Computed values

With DFT (PBEsol), we obtain for an NbOI2-type monolayer of NbOCl2 in its polar form (doped by two symmetric gates, carriers at 300 K, atoms held fixed) (remark: not checked against measurements; rough if the carriers fill a light pocket) an E_F − E_V at p = 10×10¹³ cm⁻² of 6 meV, an E_F − E_V at p = 3×10¹³ cm⁻² of 34 meV, an E_F − E_V at p = 1×10¹³ cm⁻² of 62 meV, an electron chemical potential referenced to the conduction band minimum (CBM) at n_2D = 1×10¹³ cm⁻² of 17 meV and an electron chemical potential referenced to the conduction band minimum (CBM) at n_2D = 3×10¹³ cm⁻² of 76 meV.